Calculated properties

At the r²SCAN level, AgNa2LaI6 (R3) shows a lowest optical phonon at the zone centre (negative if imaginary) of 29.61 cm⁻¹, a mean electronic relative permittivity of 3.967, a long-wavelength refractive index (mean over directions) of 1.992 and a birefringence (extraordinary less ordinary index) of 0.021.